Calculated properties

compound	space group	system	method	remark	result
ordered Mg0.5Hg0.5O	#166	(01-12) slab	r2SCAN	-	surface energy 0.5 J/m²
AgMg2GaSe4	#121	-	r2SCAN	-	density 4.40 g/cm³; energy above competing phases 6 meV/atom; cohesive energy 3.41 eV/atom
Hf2CuGe4	Cmcm	(010) surface	r2SCAN+rVV10	-	work function 4.4 eV
K2Nb3Cl9	#12	-	a calculation of effective masses (r2SCAN on HSE06's structure, without spin-orbit coupling)	-	holes' distance to the next band at their edge 0.98 eV
RbNbB2O6	#31	-	r2SCAN+rVV10	-	density 3.57 g/cm³; energy above competing phases 10 meV/atom; cohesive energy 6.46 eV/atom
praseodymium titanate (Pr2Ti2O7)	#4	-	r2SCAN	-	formation energy -3.6 eV per atom
Ag3TaS4	#215	-	perturbation theory (r2SCAN)	-	electronic permittivity, as AMSET was given it 4.4
Bi5Ir2O12	#12	element: Bi	a learned potential, harmonic, on a structure that the potential relaxed and DFT didn't	-	lowest optical phonon at Γ (negative if imaginary) by a learned potential -61 cm⁻¹; highest phonon at Γ without the LO shift by a learned potential 619 cm⁻¹; lowest phonon among the waves that double the cell (negative if imaginary) by a learned potential -77 cm⁻¹; most imaginary phonon (negative, or 0 if there is none) by a learned potential -77 cm⁻¹; top of the phonon spectrum by a learned potential 619 cm⁻¹
CuVO4	#74	-	AMSET without the carriers' screening of phonons (r2SCAN's bands fitted to HSE06's, with spin-orbit coupling)	-	share of polar phonons in the pure crystal's scattering of electrons at 600 K 89 %; ratio of the best axis's peak power factor with electrons at 600 K by AMSET to the worst axis's at that doping 81.1; peak power factor with electrons at 600 K by AMSET along the best axis 8.0 μW/(cm K²); conductivity with 10¹⁹ electrons per cm³ at 600 K by AMSET 1 S/cm; mobility with 10¹⁹ electrons per cm³ at 600 K by AMSET 1 cm²/(V s)
Rb3Ag3P2	R-3m	-	AMSET without the carriers' screening of phonons (r2SCAN's bands fitted to HSE06's, with spin-orbit coupling)	-	share of polar phonons in the pure crystal's scattering of holes at 600 K 95 %; ratio of the best axis's peak power factor with holes at 600 K by AMSET to the worst axis's at that doping 1.7; peak power factor with holes at 600 K by AMSET along the best axis 9.5 μW/(cm K²); conductivity with 10¹⁹ holes per cm³ at 600 K by AMSET 3 S/cm; mobility with 10¹⁹ holes per cm³ at 600 K by AMSET 2 cm²/(V s)
ordered Cd0.8Zn0.2S	#160	-	r2SCAN+rVV10	-	volume 24 Å³ per atom
Cu3Mo2O8(OH)2	P-1	-	Boltzmann equation in r2SCAN+U	without scattering by spins	ratio of the best direction's lattice thermal conductivity to the worst's at 300 K by the Boltzmann equation in r2SCAN+U 1.62; lattice thermal conductivity in r2SCAN+U at 300 K in the worst direction 1.71 W/(m K); mean lattice thermal conductivity at 300 K by the Boltzmann equation in r2SCAN+U 2.26 W/(m K)
CuInTeS	#24	-	r2SCANh	-	magnetic moment 0.0 μB per atom
ZnPt3O6	Cmmm	bands: r2scan, direction: fastest, kelvin: 300, field: 300, length: 50	Monte Carlo on r2SCAN's valleys	with couplings borrowed from higher states, still rising where the simulation ends	maximum drift velocity of electrons 0.67 10⁷ cm/s
Hf6C	#148	-	PBEsol	-	phonon-limited resistivity at 300 K along the best direction 52.66 μΩ cm; ratio of the highest to the lowest resistivity by direction 2.13; phonon-limited resistivity at 77 K by Ziman's formula 15.03 μΩ cm; rise of the phonon-limited resistivity with temperature at 300 K 0.360 % per K; Drude lifetime of the electrons at 300 K 12.2 fs; plasma energy in PBEsol 2.22 eV
CuRuO4	#65	-	r2SCAN	-	shear modulus 88 GPa; Young's modulus 230 GPa